Calculated properties

## Zr3Bi2Ga (space group Cmcm)
PET-OMAD-S (machine-learned potential) results
remark: without LO-TO splitting
highest-frequency Γ mode without LO–TO splitting: 210 1/cm

## nickel rhodium fluoride (NiRhF$_{6}$) (space group R$\bar{3}$, no. 148), at the lattice parameters of GeRhF$_{6}$
r²SCAN results
largest single-site spin moment (m$_{max}$): 1.825 Bohr magnetons

## barium cobalt nickel oxide (BaCoNi$_{3}$O$_{8}$) (space group R$\bar{3}$m, no. 166), at the lattice parameters of CaCoNi$_{3}$O$_{8}$
GGA-PBEsol results
compression modulus: 166 GPa

## francium magnesium phosphide (Fr$_{4}$MgP$_{2}$) (space group R$\bar{3}$m, no. 166)
GGA-PBEsol results
formation enthalpy: -0.25 eV/atom

## intermetallic BaEuIrZn$_{6}$ (space group P3m1, no. 156)
GGA-PBEsol results
magnetization M: 0.77 μB per atom

## C$_{24}$H$_{18}$N$_{6}$ (space group P$\bar{1}$, no. 2), biaxial ε$_{∥}$ = +2.4%, (010) plane
HSE06+D3 results
calculated band-gap energy: 0.57 eV

## lanthanum molybdenum oxide (La$_{2}$Mo$_{4}$O$_{15}$) (space group P2$_{1}$/c, no. 14), +1% (001) biaxial strain, out-of-plane dimension fixed
GGA-PBEsol results
remark: without LO-TO splitting
highest-frequency Γ mode without LO–TO splitting: 982 1/cm

## Pb$_{3}$Zn$_{2}$S$_{2}$Te$_{3}$ (space group Imm2, no. 44), at the lattice parameters of Cd$_{3}$Zn$_{2}$S$_{2}$Te$_{3}$
r²SCAN results
⟨d$_{NN}$⟩: 2.560 Å
mean bond length between the Pb site and its 4 nearest neighbours: 2.861 Å

## iridium zinc silicide (Ir$_{4}$Zn$_{3}$Si) (space group I4/mmm, no. 139)
optB88-vdW results
DOS within ~0.2 eV of E$_{F}$: 0.251 states/eV per atom

## ZrVS$_{3}$Se (space group Pm, no. 6), uniaxially strained by +1.5% along [010], zero transverse strain
MS-B86bl results
DOS within ~0.2 eV of E$_{F}$: 0.295 states/eV per atom
DOS spin polarization near E$_{F}$: 77.82 %
largest single-site spin moment (m$_{max}$): 1.298 Bohr magnetons

## lead tungsten oxide (PbWO$_{4}$) (space group I4$_{1}$/amd, no. 141)
SevenNet-0 (machine-learned potential) results
compression modulus: 66 GPa
experiment: PbWO4 (scheelite, I41/a): bulk modulus 64 GPa (298 K, isothermal, K' fixed at 4, high-pressure X-ray diffraction)

## gadolinium manganese silicide (GdMnSi) (space group P4/nmm, no. 129)
GGA-PBEsol results
magnetization M: 3.08 μB per atom
experiment: saturation moment per atom 1.7 μB (PbFCl type, 77 K, magnetisation)